Calculated properties

Q: What does DD-PBE0 give for hydrogen-occupied oxygen vacancy (one H) in a-In-Ga-Zn-O, metal atomic ratio In:Ga:Zn = 3:1:1 (averaged over sites, E_F = CBM, ½O₂ and ½H₂ references) (remark: a learned potential made the glass; not checked against measurements)?
A: The formation energy (charge +1) is 3.03 eV.

Task: estimate the r2SCAN+rVV10 result for the reaction As (second layer) + Si (top layer) → As (top layer) + Si (second layer) (direct exchange between the top two layers; the two bonded atoms swap places directly, with no adatom or vacancy to help) on clean Si(001)-(2×1) surface (A = 2.36 nm² per surface cell) (remark: a bare dimer is flat rather than buckled in some state).
Answer: zero-point correction to the activation barrier -0.03 eV and zero-point correction to the reaction energy 0.02 eV

Q: What does LC-ωPBE-D3(BJ)/SMD//B3LYP-D4 give for the aqueous oxidation of the Si-Si bond of Si(SiH3)(NH2)(OH)-SiH3 (a cluster model of silicon with nitrogen) by H2O2 (3 additional explicit water molecules, 1 M etchant, stepwise oxidation) (remark: this method missed its lab check)?
A: The Gibbs energy of the reactant complex relative to the separated reactants (25 °C) is 33.0 kJ/mol, the Gibbs energy of the first transition state relative to the separated reactants (Si-O forms and 4 H transfers, 25 °C) is 63.7 kJ/mol, the Gibbs energy of the intermediate relative to the separated reactants (adduct, 25 °C) is -3.6 kJ/mol, the Gibbs energy of the second transition state relative to the separated reactants (Si-O forms, Si-Si breaks, O-O breaks and H transfer, 25 °C) is 75.3 kJ/mol and the Gibbs energy of the product complex relative to the separated reactants (25 °C) is -526.7 kJ/mol.

Q: What does ωB97M-V//ωB97X-D3(BJ) give for the gas-phase ion-pair formation e⁻ + EtC≡CEt → CH3CH2CCCH2⁺ + CH3⁻ + e⁻ (parent molecule: 3-hexyne) (remark: not checked against measurements)?
A: The thermochemical threshold energy at 0 K is 10.89 eV.

Task: estimate the transition-state theory on r2SCAN+rVV10 result for the reaction Si-N + HF → Si-F + H-N of one molecule with one Si-N bond in amorphous Si₄O₅N₂ network (attack on the Si of an SiN4 unit at one 1.62 Å bond chosen for a low saddle point, leaving N shared by 2 Si with a bridging angle of 142°) (remark: not checked against measurements; a learned potential made the glass; may be several orders of magnitude too high; the attacked bond doesn't fully break; no tunnelling or back reaction).
Answer: log10 of the rate constant in s⁻¹ (once the molecule is beside the bond, 25 °C) 9.5 and log10 of the rate per bond in s⁻¹ (in equilibrium with the gas at 1 bar, 25 °C) 9.5

Q: What does r2SCAN + T-matrix and Boltzmann transport give for substitutional Co on the Si site in 4H-SiC (4H phase, h site of the Si sublattice, -2 charge state, spin moment 3 μ_B, excluding scattering by free carriers, isotropic average) (remark: this method missed its lab check on dopants that give free carriers; the defect's scattering is probably a little low; leaves out scattering by the defect's spin or reorientation)?
A: The threshold defect concentration (lowering the lattice thermal conductivity at 300 K by 10%) is 4.3e+18 cm⁻³ and the threshold defect concentration (lowering the lattice thermal conductivity at 300 K by 50%) is 9.6e+19 cm⁻³.

Task: estimate the transition-state theory on optB88-vdW//r2SCAN+rVV10 result for the reaction Hf(NO3)4 → HfN4O12* (with its ring open) at a full inhibitor layer of aniline (bound by aniline → C6H6N* + ½ H2; 5.4 per nm²), less one molecule per cell, on Cu (111), bare (10 Pa gas pressure, 1.48 nm² cell) (remark: not checked against measurements; from a constrained structure, not a true saddle; the product can fall back, so it assumes a further step that takes 1 s; the top may be a constrained point on the way into the layer; with estimated vibrations).
Answer: log10 of the net rate per site in s⁻¹, ignoring competing reactions (150 °C) -17.6, log10 of the net rate per site in s⁻¹, ignoring competing reactions (250 °C) -14.4 and log10 of the net rate per site in s⁻¹, ignoring competing reactions (350 °C) -12.1

Task: estimate the RPBE ΔSCF on r2SCAN+rVV10 geometries result for an O atom (bonded to O, and to Al and Ni of the surface; one of 2 alike) of intact adsorbed O3 on clean (110) surface of NiAl (1.08 nm⁻² coverage) (remark: not checked against measurements; at best metastable, as a reacted form is lower).
Answer: core-level O 1s binding-energy shift (relative to O bonded to O in gaseous O3, after adding the adsorbate-free surface's work function) -5.55 eV

Task: estimate the ωB97M(2)//PBE0-D3(BJ) result for the gas-phase reaction SbCl2(OEt) → SbCl2 + OEt (remark: not checked against measurements).
Answer: bond dissociation enthalpy at 298 K 313.8 kJ/mol

Q: What does HSE06 on r2SCAN geometries give for a Ga atom (bonded to 4 O; 3.59 Å from the defect) at an O vacancy (charge 0; the missing O was bonded to 3 In and 1 Zn; nearest metals Zn at 1.6 Å, In at 1.6 Å, In at 2.3 Å, In at 2.5 Å and Ga at 3.6 Å) in amorphous form of InGaZnO₄ (remark: such values missed their lab check; a learned potential made the glass)?
A: The quadrupole coupling C_Q of ⁷¹Ga is -12.6 MHz.

Task: estimate the a collision-limit estimate on r2SCAN-D4//PBE0-D3(BJ) with Lindemann falloff result for the gas-phase reaction WOCl2 → WCl2 + O (remark: not checked against measurements; a ground state's spin is unsure).
Answer: log10 of an upper bound on the rate constant in s⁻¹ (300 °C, in 100 Pa of N2) -53.2

Q: What does r2SCAN + T-matrix and Boltzmann transport give for substitutional Mo on the Hf site in monoclinic HfO₂ (charge state +2, free-carrier scattering neglected, defect concentration 1×10²⁰ cm⁻³, lattice parameters a < b < c) (remark: this method missed its lab check on dopants that give free carriers; the defect's scattering is probably a little low; the host's anharmonic force constants fit less well than usual)?
A: The lattice thermal conductivity at 300 K (along a) is 11.8 W/(m K), the lattice thermal conductivity at 300 K (along b) is 13.0 W/(m K) and the lattice thermal conductivity at 300 K (perpendicular to a and b) is 10.1 W/(m K).